Calculated properties

crystal; space group; system; functional; result; observed
ordered In0.5Al0.5N; P3m1, trigonal; uniaxial strain ε = -3% along [0001]; PBE0@PBE; theoretical electronic band gap 2.91 eV; In0.5Al0.5N (alloy, wurtzite, P63mc): optical gap 2.56 eV (film, sputtered on sapphire, degenerate n-type 10^20-10^21 cm-3, Burstein-Moss shifted)
B2 ScAl; Pm-3m, cubic; (001) biaxial strain, ε = -1.2%; DFT-PBE; "density of states within about 0.2 eV of the Fermi energy 0.427 states/eV per atom; ⟨v_F⟩ 4.558 10⁵ m/s; energy relative to the unstrained structure 0.929 meV atom⁻¹; mean in-plane stress σ_∥ (positive = tensile) -0.624 GPa"; -